Computed values

We ran ωB97M-V/SMD//B3LYP-D4 on the rupture of the Ge–N bond of GeF3-NH2 (a molecular model of the oxidised surface of germanium nitride) by the HF2⁻ anion in water (with 3 extra explicit water molecules and 1 M etchant, via an associative route) (remark: this method missed its lab check) and found that its ΔG_TS4 relative to infinitely separated reactants (Ge-F made, H transferred), 25 °C is -36.2 kJ mol⁻¹, its ΔG_IM4 relative to the sum of the isolated reactants (adduct, T = 25 °C) is -102.4 kJ mol⁻¹, its Gibbs free energy of the fifth transition state (Ge–N bond cleavage) relative to the separated reactants at 25 °C is -33.6 kJ mol⁻¹ and its ΔG_PC relative to isolated reactants (T = 25 °C) is -123.8 kJ mol⁻¹.

When the oxidation of the In–P bond in the InP cluster model In(OH)2(H2O)-PH2 by H2O2 in aqueous solution (with 3 extra water molecules treated explicitly, 1 mol L⁻¹ etchant, oxidation via a multistep mechanism) is calculated with PBE0-D3(BJ)/SMD//B3LYP-D4 (remark: this method missed its lab check; includes the metal's uptake of water; the metal may hold too few waters), the Gibbs energy ΔG of the 2-fold H-transfer transition state TS4 referenced to the separate reactants at 25 °C is -292.7 kJ mol⁻¹, the Gibbs energy of the fourth intermediate relative to the separated reactants (with the bond whole and a new group other than water on the metal after the oxidant has split, 25 °C) is -296.6 kJ/mol and the Gibbs free energy of the fifth transition state (In–P bond cleavage) relative to the separated reactants at 25 °C is -278.8 kJ mol⁻¹.

We ran DLPNO-CCSD(T)/CBS//B3LYP-D4 plus ωB97M-V/SMD solvation on the aqueous cleavage of the Si-O bond of SiF3-OSi(OH)3 (a cluster model of SiO2) by F⁻ (2 further explicit waters, etchant at 1 mol/L, associative path) (remark: this method missed its lab check; in ωB97M-V/SMD it lies below a neighboring minimum, so is no barrier from that side) and found that its ΔG(isolated reactants → Si–O cleavage TS4) at 25 °C is -15.7 kJ mol⁻¹.

We ran DLPNO-CCSD(T)/CBS//B3LYP-D4 plus ωB97M-V/SMD solvation on the aqueous oxidation of the Si-Si bond of Si(SiH3)F2-SiH3 (a cluster model of silicon) by HO2⁻ (1 further explicit water, etchant at 1 mol/L, multistep oxidation) (remark: this method missed its lab check; with so few waters the separated reactants lie too high, so the etchant seems too reactive) and found that its Gibbs energy of the fourth transition state relative to the separated reactants (2 Si-O bonds form, Si-Si breaks, O-O breaks and H transfer, 25 °C) is -39.5 kJ/mol and its ΔG_PC relative to isolated reactants (T = 25 °C) is -617.1 kJ mol⁻¹.

When F⁻-induced Si–N bond scission in SiF3-NHSiF3 (a cluster representing silicon nitride) in water (with 3 extra explicit water molecules and 1 M etchant, via an associative route) is calculated with ωB97M-V/C-PCM//B3LYP-D4 (remark: this method missed its lab check), the ΔG(isolated reactants → Si–N cleavage TS4) at 25 °C is -58.6 kJ mol⁻¹ and the ΔG_PC relative to isolated reactants (T = 25 °C) is -80.0 kJ mol⁻¹.